Calculated properties

amorphous HfO2 with 6.7 OH per nm², H2O adsorbed on a full inhibitor layer of butyl(dimethylamino)dimethylsilane (bound by SiMe2(nBu)(NMe2) + H* → SiC6H15* + C2H7N; 2.5 per nm²), 1.19 nm² cell
functional: transition-state theory on r²SCAN+rVV10
remark: this method missed its lab check on layers' densities and losses; one patch of a glass that a learned potential made
Arrhenius activation energy of molecular desorption (250 °C): 1.01 eV
log10 of the prefactor of molecular desorption in s⁻¹ (250 °C): 16.8
log10 of the rate constant of molecular desorption in s⁻¹ (150 °C): 4.7
log10 of the rate constant of molecular desorption in s⁻¹ (250 °C): 7.1
log10 of the rate constant of molecular desorption in s⁻¹ (350 °C): 8.6
log10 of the rate constant of molecular desorption in s⁻¹ (450 °C): 9.7